Crystal & Theory & Remark & Δ$_{r}$G(200 °C, 1 bar) [kJ mol⁻¹] & Δ$_{r}$G(300 °C, 1 bar) [kJ mol⁻¹] & Δ$_{r}$G(400 °C, 1 bar) [kJ mol⁻¹] \\
\hline
the gas-phase oxidative addition WCp2 + NH3 → WH(NH2)Cp2 & ωB97M-V//ωB97X-D3(BJ) & this method missed its lab check on transition metals' reaction enthalpies; strong spin-orbit coupling is left out & -28.7 & -13.8 & 0.8 \\